rev-vdW-DF2 run on zirconium tin telluride ZrSnTe₄ in Cmc2₁, +1.5% [010] uniaxial strain finished: volume = 31.9 Å³/atom